Computed values

IrGa₂ (P6̄2m, No. 189), Ga-site Sn (12-fold site), substitution level 1/18 | GGA-PBEsol | substitution energy: 0.91 eV
MgY₂HfO₆ (R3, No. 146), O-site Se (site 1 of 2), substitution level 1/24 | WC (remark: doubtful: it includes the strain energy of another functional's geometry) | substitution energy: 5.36 eV
Nb₄W₂RuCu (R3̄m, No. 166), W-site Mo, substitution level 1/8 | GGA-PBEsol | substitution energy: -0.23 eV
ZrSnS₂Se₂ (P1̄, No. 2), Sn-site Al, substitution level 1/4 | DFT-LDA (remark: doubtful: it includes the strain energy of another functional's geometry) | substitution energy: -0.82 eV
Sc₄C₃ (I4̄3d, No. 220), Sc-site Ag, substitution level 1/16 | PET-MAD-S 1.6 (machine-learned potential) | substitution energy: 3.88 eV
discandium carbide (P3̄m1, No. 164), Sc-site Li, substitution level 1/18 | GGA-PBEsol | substitution energy: 1.52 eV
behoite (BeH₂O₂), O-site P (site 2 of 2), substitution level 1/16 | MS-B86bl (remark: doubtful: it includes the strain energy of another functional's geometry) | substitution energy: 5.93 eV
Nb2AsP (C2), Mo substituting for Nb (site 5 of 5), 1 in 16 | SCAN+rVV10 (remark: doubtful: it includes the strain energy of another functional's geometry) | substitution energy: 1.08 eV